{"compound": "CaZnGe", "space_group": "P-6m2", "method": "HSE06 with spin–orbit coupling", "undoped conductivity over relaxation time (a, 300 K) [×10¹⁸ per Ω m s]": 110, "undoped conductivity over relaxation time (a, 600 K) [×10¹⁸ per Ω m s]": 110, "undoped conductivity over relaxation time (a, 900 K) [×10¹⁸ per Ω m s]": 110, "undoped conductivity over relaxation time (c, 300 K) [×10¹⁸ per Ω m s]": 28, "undoped conductivity over relaxation time (c, 600 K) [×10¹⁸ per Ω m s]": 27, "undoped conductivity over relaxation time (c, 900 K) [×10¹⁸ per Ω m s]": 26}
{"compound": "SrIn2Te2Se2", "space_group": "Cccm", "method": "r2SCAN+rVV10", "remark": "without LO-TO splitting", "highest zone-center phonon [cm-1]": 228}
{"compound": "Ba4Bi3SbO12", "space_group": "C2/m", "system": "holes", "method": "HSE06 with spin–orbit coupling", "Seebeck coefficient at 300 K (doping 1e+18 per cm³) [μV/K]": 600, "Seebeck coefficient at 300 K (doping 1e+19 per cm³) [μV/K]": 402, "Seebeck coefficient at 300 K (doping 1e+20 per cm³) [μV/K]": 212, "Seebeck coefficient at 300 K (doping 1e+21 per cm³) [μV/K]": 64}
{"compound": "Hf2ZrGeO8", "space_group": "I-42m", "system": "electrons", "method": "HSE06 with spin–orbit coupling", "Seebeck coefficient at 600 K (doping 1e+18 per cm³) [μV/K]": -793, "Seebeck coefficient at 600 K (doping 1e+19 per cm³) [μV/K]": -595, "Seebeck coefficient at 600 K (doping 1e+20 per cm³) [μV/K]": -397, "Seebeck coefficient at 600 K (doping 1e+21 per cm³) [μV/K]": -202}